Calculated properties

[DFT (r2SCAN)] amorphous InGaZnO4, Ga atom (bonded to 5 O; 3.33 Å from the defect) at an O vacancy holding two H (charge +2; as one H on metal and a hydroxyl; the missing O was bonded to 1 In, 1 Ga and 1 Zn; nearest metals Zn at 1.9 Å, Ga at 2.0 Å, In at 2.5 Å, Ga at 2.7 Å and Ga at 3.1 Å) (remark: not checked against measurements; a learned potential made the glass; without the cell's charged background, about 0.2 eV higher per unit of positive charge; with the core hole its sign may differ): initial-state ΔBE(Ga 1s) vs. the Ga mean in the defect-free film = -0.07 eV, ΔEB(Ga 1s, initial state) with respect to the same site in the defect-free cell = 0.02 eV
[r²SCAN+rVV10] aniline adsorbed on bare Si(100), with buckled dimers (p(2×2)), intact molecule, surface coverage 0.85 nm^-2: shortest N-Si bond length between adsorbate and surface = 2.08 Å, shortest C-Si bond length between adsorbate and surface = 1.95 Å, maximum adsorption-induced C–C bond length change = 0.113 Å, largest Δr(C–N) upon adsorption = 0.076 Å, largest Δr(N–H) upon adsorption = 0.012 Å
[r²SCAN on HSE06 geometries] m-HfO2, interstitial N next to interstitial N, charge +1, spin 1/2, about C1 symmetry, nucleus: O with 3 Hf at 2.04 to 2.12 Å, 2.53 Å from the atom with the most spin (remark: this charge is never the stable one): spin density integrated over the atom's Voronoi cell = 0.028 electrons
[r²SCAN+rVV10//rev-vdW-DF2] solid Mo(C5H4tBu)2(Se2), P21/c molecular crystal with 4 formula units in the primitive unit cell (remark: the same calculation in rev-vdW-DF2 missed its lab check on differences between like compounds): ΔE_sub (static, no vibrations) = 150.4 kJ mol⁻¹, Δ_subH at 298 K (approximated by static Δ_subE − 2RT) = 145.4 kJ mol⁻¹
[HISS] interstitial molecular N2 in amorphous In-Ga-Zn-O with In:Ga:Zn of 2:2:1, void-adjacent site where it sits as molecular N2 in charge state 0, one N bonded to Zn at 2.25 Å and the other to no metal, EF at the CBM, relative to N2 gas (remark: a learned potential made the glass; not checked against measurements; without dispersion; one site in one model; includes a lasting rearrangement of the glass): formation energy in charge state 0 = 1.09 eV
[B2GP-PLYP-D3(BJ)//ωB97X-D3(BJ)] gaseous SiN, name: silicon mononitride (remark: not checked against measurements; an electronic state is unsure): anion VDE = 3.21 eV
[hybrid DFT (HSE06)] HfZrO4 (Pc), O interstitial, polar orthorhombic phase, Hf and Zr in alternate (001) planes, charge +1, spin 1/2, about C1 symmetry, nucleus: Zr with 7 O at 2.03 to 2.28 Å, 4.57 Å from the atom with the most spin (remark: this charge is never the stable one; the isotropic part lacks core polarization): ⁹¹Zr dipolar hyperfine term T (A∥ = a_iso + 2T) = -0.71 MHz
[r²SCAN+rVV10] (3-dimethylaminopropyl)dimethylindium adsorbed on bare β-Ga2O3(010), intact molecule, surface coverage 0.73 nm^-2 (remark: partly dissociated, with a bond stretched by over 18%; the surface is metastable, as it has a lower form; at best metastable, as a reacted form is lower in r2SCAN+rVV10): shortest In-O bond length between adsorbate and surface = 2.15 Å, shortest C-Ga bond length between adsorbate and surface = 1.98 Å, largest Δr(In–C) upon adsorption = 1.757 Å, largest Δr(In–N) upon adsorption = 0.079 Å, largest Δr(C–N) upon adsorption = 0.011 Å